Simulation summary

formula & space group & case & method & result \\
\hline
iodine trichloride & No. 2 & P = 2 GPa & DFT-LDA & calculated band gap 1.38 eV \\
ZnCuGe & No. 216 & - & SevenNet-l3i5 (machine-learned potential) & longitudinal speed of sound in a polycrystal 3.910 km/s; transverse speed of sound in a polycrystal 1.441 km/s; elastic Debye temperature 191.5 K \\